Simulation summary

When the transition state of the gas-phase oxygen transfer Co(CO)3 + N2O → CoO(CO)3 + N2 (doublet path, step 1 of 2) is calculated with ωB97X-D3(BJ) (remark: spin-contaminated), the N-O distance (bond that the reaction breaks) is 1.33 Å, the N-O Mayer bond order (bond that the reaction breaks) is 1.15, the Co-O distance (bond that the reaction forms) is 2.03 Å and the Co-O Mayer bond order (bond that the reaction forms) is 0.49.
When the product complex of the gas-phase oxygen transfer CoCp(CO) + N2O → CoOCp(CO) + N2 (multiplicity = 3) is calculated with ωB97X-D3(BJ), the N-O distance (bond that the reaction breaks) is 3.24 Å, the N-O Mayer bond order (bond that the reaction breaks) is 0.00, the Co-O distance (bond that the reaction forms) is 1.66 Å and the Co-O Mayer bond order (bond that the reaction forms) is 1.43.
We ran ωB97X-D3(BJ) on the transition state of the gas-phase oxygen transfer PtCl2(CO) + N2O → PtOCl2(CO) + N2 (triplet path, step 1 of 2) and found that its N-O distance (bond that the reaction breaks) is 1.28 Å, its N-O Mayer bond order (bond that the reaction breaks) is 1.21, its Pt-O distance (bond that the reaction forms) is 2.12 Å and its Pt-O Mayer bond order (bond that the reaction forms) is 0.40.